DFT results

1. ordered Hf1.5Zr1.5N4 (R3, No. 146): r²SCAN+rVV10 density 10.08 g/cm³, energy above competing phases 54 meV/atom, cohesive energy 7.31 eV/atom
2. Co2S3 (cobalt(III) sulfide) (Pbcn, No. 60): DFT (PBE) density 5.23 g/cm³, energy above competing phases 15 meV/atom, cohesive energy 4.26 eV/atom, states at Fermi level 0.15 per eV per atom; vs observed: Co2S3 (Fd-3m): density 4.897 g/cm³
3. CuB6S3 (R-3, No. 148): r2SCAN meta-GGA density 3.10 g/cm³, cohesive energy 5.17 eV/atom
4. P (phosphorus) (I-43d, No. 220): r²SCAN+rVV10 density 3.07 g/cm³, energy above competing phases 508 meV/atom, cohesive energy 3.04 eV/atom, states at Fermi level 0.60 per eV per atom; vs observed: P (white, I-43m): cohesive energy 3.26 eV per atom (enthalpy of atomisation at 298.15 K); P (yellow, I-43m): density 1.83 g/cm³ (288 to 293 K)
5. Na3BO3 (sodium orthoborate) (R-3c, No. 167): r2SCAN meta-GGA density 2.51 g/cm³, energy above competing phases 79 meV/atom, cohesive energy 4.63 eV/atom
6. NaCa2IO6 (P2_1/c, No. 14): DFT (PBE) density 4.08 g/cm³, energy above competing phases -155 meV/atom, cohesive energy 4.27 eV/atom
7. La2SnI2 (P-3m1, No. 164): r2SCAN meta-GGA density 5.13 g/cm³, energy above competing phases -26 meV/atom, cohesive energy 4.17 eV/atom
8. Cs2TeO4 (cesium tellurate) (Pnma, No. 62): r²SCAN+rVV10 density 4.73 g/cm³, energy above competing phases -93 meV/atom, cohesive energy 3.79 eV/atom
9. NaBa2TcH6 (Fm-3m, No. 225): r2SCAN meta-GGA density 4.90 g/cm³, energy above competing phases -32 meV/atom, cohesive energy 3.05 eV/atom
10. CsPbCl3 (cesium lead chloride) (I4/mcm, No. 140): r²SCAN+rVV10 density 4.28 g/cm³, energy above competing phases 12 meV/atom, cohesive energy 3.39 eV/atom; vs observed: CsPbCl3 (cubic perovskite, Pm-3m): density 4.168 g/cm³ (323 K, X-ray density)
11. TlAlF4 (thallium tetrafluoroaluminate) (C2/c, No. 15): r2SCAN meta-GGA density 6.25 g/cm³, energy above competing phases -23 meV/atom, cohesive energy 4.79 eV/atom; vs observed: TlAlF4 (phase not stated): density 6.1 g/cm³
12. ScIn2 (Cmmm): r2SCAN meta-GGA density 6.73 g/cm³, energy above competing phases -19 meV/atom, cohesive energy 3.41 eV/atom, states at Fermi level 0.45 per eV per atom